DFT results

HgZnS2 in P63mc; DFT (PBEsol); average electron effective mass 0.06 m₀
PbBr₂, nanosheet; DFT (PBE); electron affinity (EA) 4.29 eV
L11 NiCu, under biaxial strain of -1% in the (0001) plane; EAM (force field); strain energy 2.495 meV/atom; average in-plane stress (tensile positive) -3.624 GPa
tetragonal Li₂SrGa₂ in I4/mmm, No. 139, under biaxial strain of +3% in the (001) plane; DFT (PBE); lowest zone-center optical phonon frequency (negative if imaginary) 67.74 cm-1